r²SCAN+rVV10 gives rhombohedral LuCsPo2 (space group R-3m) an electrons per atom (filled shells, Po 6p) of 4.8 and a band centre from the valence band top (filled shells, Po 6p) of -1.89 eV.